First-principles data

With DFT (r2SCAN), we obtain for Mo2Pd3Pt2 [C2/m] a formation energy from the elements of -0.17 eV/atom.
With r²SCAN+rVV10, we obtain for PtNb2Se4S2 [C2/m] a volume-normalised absorption cross-section of a small spherical particle in water over 400–700 nm of 7.7 μm²/μm³ and a volume-normalised absorption cross-section of a small spherical particle in water over 700–1350 nm of 4.4 μm²/μm³.
With DFT (r2SCAN), we obtain for CoLa2Si2 [C2/m] a ρλ figure of merit along the worst transport axis of 151 ×10⁻¹⁶ Ω m².
Calculations on NpRbCs2Cl6 [P21/c] with hybrid DFT (HSE06) yield a calculated minimum direct band gap of 3.84 eV.
With DFT (r2SCAN), we obtain for Cu2GaAl2 [Pmmn] a mean Bader atomic volume of copper of 19.5 Å^3, a mean Bader atomic volume of gallium of 16.0 Å^3 and a mean Bader atomic volume of aluminum of 8.9 Å^3.
Calculations on La2Ni2Pd [P4/mbm] with DFT (r2SCAN) yield a 5d orbital population per La atom (occupied states) of 2.3, a centre of gravity of the occupied La 5d states with respect to the Fermi energy of -2.35 eV, a 4f orbital population per La atom (occupied states) of 0.2, a centre of gravity of the occupied La 4f states with respect to the Fermi energy of -1.79 eV, a 3d orbital population per Ni atom (occupied states) of 8.9 and a centre of gravity of the occupied Ni 3d states with respect to the Fermi energy of -1.81 eV.
With DFT (r2SCAN), we obtain for V4SnS8 [F-43m] a convex hull distance ΔE_hull of 12 meV atom⁻¹, an E_coh of 4.56 eV/atom, a crystal density of 3.86 g/cm^3 and a formation enthalpy with spin-orbit coupling of -1.052 eV/atom.
Calculations on IrLaGeSi [Cmcm] with DFT (r2SCAN) yield an ε″ (interband, 0.5 eV) of 49, an ε″ (interband, 0.75 eV) of 33, an ε″ (interband, 1 eV) of 22, an ε″ (interband, 1.25 eV) of 16, an ε″ (interband, 1.5 eV) of 14 and an ε″ (interband, 2 eV) of 15.
With DFT (r2SCAN), we obtain for Ca2LaTaO6 [Pc] a m_e* of 1.80 mₑ.
With r²SCAN+rVV10, we obtain for NpAsTe [P21/m] a magnetic moment of 0.00 μB/atom.
With hybrid DFT (HSE06), we obtain for Fr3K(TeO3)2 [P-3m1] a calculated energy gap of 4.55 eV.
With r²SCAN+rVV10, we obtain for Yb3SbIBr2 [P4/mmm] a reflectivity at 450 nm of 20 %, a reflectivity at 550 nm of 22 %, a reflectivity at 633 nm of 21 % and a reflectivity at 650 nm of 20 %.
Calculations on RbAuO [I4/mmm] with DFT (r2SCAN) yield a formation energy from the elements of -0.94 eV/atom.
With DFT (r2SCAN), we obtain for GaMg7 [I4/mmm] a real dielectric function ε_1(633 nm) of -31 and an ε_2 at 633 nm of 12.
Calculations on AgBiSbS4 [Imma] with r²SCAN+rVV10 yield a 4d orbital population per Ag atom (occupied states) of 9.8, a centre of gravity of the occupied Ag 4d states with respect to the Fermi energy of -3.70 eV, a 6s orbital population per Bi atom (occupied states) of 2.0, a centre of gravity of the occupied Bi 6s states with respect to the Fermi energy of -10.16 eV, a 6p orbital population per Bi atom (occupied states) of 2.2 and a 5s orbital population per Sb atom (occupied states) of 1.7.
With DFT (r2SCAN), we obtain for Sn2Au5Ge2 [C2/m] a density of states at the Fermi level of 0.32 per eV per atom.
Calculations on cubic Tl2O3 with DFT (r2SCAN) yield a stiffness coefficient c11 of 181 GPa, a stiffness coefficient c12 of 103 GPa and a stiffness coefficient c44 of 30.9 GPa.
With DFT (r2SCAN), we obtain for Zn9Au2Ca [I41/amd] a colour parameter L* of 86, a CIE a* of 1, a b* value of 0.00 and a metric chroma C*_ab of 1.
With DFT (r2SCAN), we obtain for In2AuAg [Amm2] a V_zz(Ag) of 6.63 ×10²¹ V/m² and an EFG asymmetry parameter η at the Ag site of 0.05.
With r²SCAN+rVV10, we obtain for TcH3C2O2Cl2 [P-1] a stiffness coefficient c24 of 2.6 GPa, a stiffness coefficient c25 of 1.4 GPa, a stiffness coefficient c26 of 0.9 GPa, a stiffness coefficient c34 of 4.6 GPa, a stiffness coefficient c35 of 2.4 GPa and a stiffness coefficient c36 of 2.2 GPa.
Calculations on Ho3Cu4Sn4 [C2/m] with DFT (r2SCAN) yield a reflectance trough wavelength of 600 nm and a reflectance at the dip minimum of 46 %.
With DFT (r2SCAN), we obtain for Ga3Cu4NiY2 [P-4m2] an intraband plasma frequency of 5.13 eV, a r.m.s. Fermi speed of 5.13 ×10⁵ m/s, a product of electrical resistivity ρ and carrier mean free path λ of 10.4 ×10⁻¹⁶ Ω m², a minimum plasma frequency of 3.86 eV, a largest principal plasma frequency of 5.66 eV and a product of resistivity and electron mean free path along the most favourable axis of 8.41 ×10⁻¹⁶ Ω m².
With DFT (r2SCAN), we obtain for RuBa3O7 [P4/mbm] a stiffness coefficient c11 of 95.3 GPa, a stiffness coefficient c12 of 75.5 GPa, a stiffness coefficient c13 of 65.9 GPa, a stiffness coefficient c33 of 161 GPa, a stiffness coefficient c44 of 52.1 GPa and a stiffness coefficient c66 of 44.2 GPa.
Calculations on ScBiSe3 [P21/m] with r²SCAN+rVV10 yield a V_zz(Bi) of 9.47 ×10²¹ V/m², an EFG asymmetry parameter η at the Bi site of 0.10, an abs(C_Q) for Bi of 96.7 MHz, a highest zero-field quadrupole resonance frequency of the Bi nuclei of 16.1 MHz, a V_zz(Sc) of -0.57 ×10²¹ V/m² and an EFG asymmetry parameter η at the Sc site of 0.80.
With DFT (r2SCAN), we obtain for CoTi2Si2 [P4/mbm] a volume per atom of 13.6 Å³/atom.
With r²SCAN+rVV10, we obtain for Cs3TlSb2 [Ibam] a formation energy from the elements of -0.51 eV/atom.
Calculations on CoZnMg6O8 [P4/mmm] with r²SCAN+U yield a formation energy from the elements of -2.64 eV/atom.
With DFT (r2SCAN), we obtain for Ru2HfSc [P4/mmm] a volume-normalised absorption cross-section of a small spherical particle in water over 400–700 nm of 12 μm²/μm³ and a volume-normalised absorption cross-section of a small spherical particle in water over 700–1350 nm of 8.0 μm²/μm³.
Calculations on SnPd2Ca2 [C2/c] with DFT (r2SCAN) yield an intraband plasma frequency of 3.41 eV, a r.m.s. Fermi speed of 3.96 ×10⁵ m/s, a product of electrical resistivity ρ and carrier mean free path λ of 18.8 ×10⁻¹⁶ Ω m², a minimum plasma frequency of 2.68 eV, a largest principal plasma frequency of 4.46 eV and a product of resistivity and electron mean free path along the most favourable axis of 12.5 ×10⁻¹⁶ Ω m².
Calculations on PdFeLaSb2 [P21/m] with DFT (r2SCAN) yield a 4d orbital population per Pd atom (occupied states) of 9.4, a centre of gravity of the occupied Pd 4d states with respect to the Fermi energy of -3.10 eV, a 5s orbital population per Sb atom (occupied states) of 1.6, a centre of gravity of the occupied Sb 5s states with respect to the Fermi energy of -9.92 eV, a 5p orbital population per Sb atom (occupied states) of 3.6 and a centre of gravity of the occupied Sb 5p states with respect to the Fermi energy of -3.44 eV.
Calculations on MnAu6Ga [C2/m] with r²SCAN + spin-orbit coupling yield an anisotropy constant K of 0.26 MJ/m³, a magnetic anisotropy ΔE of 0.22 meV per magnetic atom, a magnetic anisotropy field H_K of 1.7 T, a magnetic hardness parameter √(K/(μ₀M_s²)) of 1.50, an upper bound on (BH)_max of 29 kJ/m³ and a μ₀M_spin of 0.38 T.
With DFT (r2SCAN), we obtain for Y4PtZn2Al [R-3m] a calculated energy gap of 0.00 eV.